Calculated properties

When the reaction O-H* + MoF6 → O-MoF5* + HF (with that O pulled off the surface in the product's settled form) on hydroxylated (0001) surface of wurtzite ZnO with 5.6 bridging OH groups per nm² (cell footprint 1.08 nm²) is calculated with HSE06-D3(BJ)//r²SCAN+rVV10 (remark: r2SCAN+rVV10 missed its lab check on barriers; the polar slab has an unscreened field; the saddle may be that of another motion), the transition-state energy relative to the separated reactants is -2.40 eV and the largest barrier from any local minimum along the path is 1.33 eV.

When the reaction RuCp2 → C10H9Ru* + H* (by C-H scission; RuCp2 = bis(cyclopentadienyl)ruthenium) on bare WC(0001), W termination (cell footprint 0.88 nm²) is calculated with RPBE//r²SCAN+rVV10 (remark: r2SCAN+rVV10 missed its lab check on barriers; the saddle may be that of another motion), the transition-state energy relative to the separated reactants is 0.79 eV.

We ran ωB97M-V//r²SCAN+rVV10 on the reaction [C2H3O2]* + MoCp2H2 → H* + [C2H3O2]MoH(C5H5)2 (MoCp2H2 = bis(cyclopentadienyl)dihydridomolybdenum) at a full inhibitor layer of acetic acid (bound by AcOH + NH2* → C2H3O2* + NH3; 4.3 per nm²), less one molecule per cell, on a-Si3N4 with 4.3 NH2/nm² and 4.3 NH/nm² (cell footprint 1.16 nm²) (remark: not checked against measurements; a higher saddle may lie on the way; an unconfirmed saddle; its edge-sharing tetrahedra may be unusually reactive; one patch of a glass that a learned potential made; the slab has a lower form) and found that its transition-state energy relative to the separated reactants is 2.15 eV and its activation energy E_a referenced to the adsorbed state is 3.16 eV.

When the reaction [C4H9S]* + WOCl4 → Cl* + [C4H9S]WOCl3 at a full inhibitor layer of butanethiol (bound by BuSH → C4H9S* + ½ H2; 5.6 per nm²) on bare TiN(100) slab (cell footprint 1.78 nm²) is calculated with optB88-vdW//r²SCAN+rVV10 (remark: not checked against measurements; from a constrained structure, not a true saddle; the reference layer relaxed to a lower form; the top may be a constrained point on the way into the layer), the transition-state energy relative to the separated reactants is 1.10 eV.

We ran r²SCAN+rVV10 on the reaction O-H* + Hf(MeCp)2Me2 → O-Hf(MeCp)Me2* + MeCpH (Hf(MeCp)2Me2 = dimethylbis(methylcyclopentadienyl)hafnium) at a full inhibitor layer of acetylacetone (enol) (bound by Hacac + OH* → C5H7O2* + H2O; 3.3 per nm²), less one molecule per cell, on a-HfO2 with a surface OH coverage of 6.7 per nm² (cell footprint 1.19 nm²) (remark: not checked against measurements; from a constrained structure, not a true saddle; one patch of a glass that a learned potential made) and found that its transition-state energy relative to the separated reactants is 3.18 eV, its activation energy E_a referenced to the adsorbed state is 3.88 eV and its TS energy on the inhibited surface relative to that on the uninhibited surface, each at its best site is 3.23 eV.

When the reaction MoO2Cl2 → MoO2Cl* + Cl* at a full inhibitor layer of aniline (bound by aniline → C6H6N* + ½ H2; 3.0 per nm²) on clean Rh(111) (cell footprint 0.99 nm²) is calculated with optB88-vdW//r²SCAN+rVV10 (remark: not checked against measurements; its electronic state is in doubt; r2SCAN+rVV10's magnetism here may be an artefact), the transition-state energy relative to the separated reactants is -0.28 eV, the activation energy E_a referenced to the adsorbed state is 0.79 eV and the ΔE_r for forming the adsorbed products from the non-interacting reactants is -0.99 eV.

When the reaction O-H* + WF6 → O-WF5* + HF at a full inhibitor layer of (dimethylamino)trimethylsilane (bound by SiMe3(NMe2) + H* → SiC3H9* + C2H7N; 2.7 per nm²) on a-Al2O3 with a surface OH coverage of 7.2 per nm² (cell footprint 1.11 nm²) is calculated with HSE06-D3(BJ)//r²SCAN+rVV10 (remark: not checked against measurements; one patch of a glass that a learned potential made; the slab has a lower form), the transition-state energy relative to the separated reactants is 1.16 eV, the activation energy E_a referenced to the adsorbed state is 1.62 eV, the TS energy on the inhibited surface relative to that on the uninhibited surface, each at its best site is 1.86 eV, the ΔE_r for forming the adsorbed products from the non-interacting reactants is 0.51 eV and the reaction energy between isolated reactants and isolated products is -0.01 eV.

We ran r²SCAN+rVV10 on the reaction [C5H4N]* + HfCl4 → Cl* + [C5H4N]HfCl3* at a full inhibitor layer of pyridine (bound by pyridine → C5H4N* + ½ H2; 5.2 per nm²) on bare cubic TaN(100), distorted (cell footprint 1.54 nm²) (remark: not checked against measurements; from a constrained structure, not a true saddle; the ideal slab's distortion is peculiar to this cell; the reference layer relaxed to a lower form) and found that its transition-state energy relative to the separated reactants is 3.53 eV.